First-principles data

PBEsol predicts that W2CrMoO12 (tungsten chromium molybdenum oxide) (space group Pmm2, #25) (remark: doubtful: the cell and its end members may not have kept one structure) has a mixing enthalpy with respect to Amm2 WMoO6 and Amm2 WCrO6 of 17.07 meV atom⁻¹.